Calculated properties

monoclinic Ba2SrMg2As4 (C2/m) | PBEsol+D3(BJ) (remark: doubtful: it includes the strain energy of another functional's geometry) | formation energy -1.09 eV/atom
monoclinic Al4SbP3 (P21) | HSE06 | mean distance from the P site to its 4 nearest neighbours 2.417 Å
B2 NiAl (Pm-3m) | HISS | density of states within about 0.4 eV of the Fermi level 0.269 states/eV per atom
Nb2Mo2SSe7 (P3m1) | r2SCAN+SOC | density of states within about 0.4 eV of the Fermi level 0.381 states/eV per atom
tetragonal Mg2ScSn (P4/mmm) | PET-OMat-S (machine-learned potential) | volume 21.9 Å³/atom
tetragonal LaMnGa (P4/nmm) | TM (remark: not the ground state) | magnetic moment 1.04 μB/atom
hexagonal WPt5 (P-62m), +3% uniaxial deformation along [1-100], cell otherwise fixed | r2SCAN (remark: without LO-TO splitting) | highest zone-center phonon 173 cm-1
tetragonal In2Y6Ga3Si (I4mm) | HSE06 | formation energy -0.60 eV/atom
tetragonal Y2Zn (I4/mcm) | r2SCAN+rVV10+SOC | formation energy -0.20 eV/atom
orthorhombic AlCoRhNi (Pmmm) | HSE06 (remark: doubtful: it relaxed to a cell whose proportions differ from the given one's by over 8%) | density of states within about 0.2 eV of the Fermi level 0.291 states/eV per atom | spin polarisation near the Fermi level -41.75 % | largest spin moment on one atom 2.117 μB
IrSb (P63/mmc) | LDA | density of states within about 0.2 eV of the Fermi level 0.495 states/eV per atom | mean Fermi velocity 7.172 10⁵ m/s
orthorhombic Nb3Ti2Mo (Amm2) | HSE06 | theoretical band gap 0.00 eV
tetragonal BeZnSi2As4 (I-42m) | PET-OMAD-S (machine-learned potential) | elastic constant C44 60.57 GPa | Poisson's ratio (Hill average) 0.244 | longitudinal speed of sound in a polycrystal 5.519 km/s | transverse speed of sound in a polycrystal 3.212 km/s | elastic Debye temperature 391.0 K
hexagonal Sc4InB2S (P-6m2) | HSE06 | theoretical band gap 0.00 eV
tetragonal YLi5F8 (I-4m2), using the LaLi5F8 cell parameters | PBEsol (remark: without LO-TO splitting) | highest zone-center phonon 493 cm-1
tetragonal AuIn3As2Te2 (P-4m2) | PBEsol | bulk modulus 52 GPa
tetragonal Nb2NiAl8 (P4/mmm) | PBEsol+DMFT | largest lasting moment of a d shell in the paramagnet 0.162 μB | largest instantaneous moment of a d shell 1.720 μB | mass enhancement of the quasiparticles 1.078
Pt2CoAl3 (P4/mmm), -1.5% uniaxial strain along [110] | HISS | lowest optical phonon at the zone centre (negative if imaginary) 51.00 cm⁻¹
cubic MnRhBi (F-43m) | r2SCAN | volume 20.4 Å³/atom
orthorhombic TaNb2CN2 (Amm2) | r2SCAN | resistivity at 300 K 26.8 μΩ cm
tetragonal ZnCdAt4 (I-4), 1/1 superlattice | mTASK | theoretical band gap 3.36 eV
CaMg5As4 (P-3m1), -4.5% biaxial strain in the (10-10) plane, other dimensions held | r2SCAN (remark: without LO-TO splitting) | highest zone-center phonon 321 cm-1
orthorhombic ZrNbTi2N4 (Pmm2), using the ZrNbW2N4 cell parameters | r2SCAN | mean distance to the nearest neighbour 2.189 Å | mean distance from the Ti site to its 6 nearest neighbours 2.189 Å
RbLi2VO4 (I-42m) | PBEsol | static dielectric constant 10.6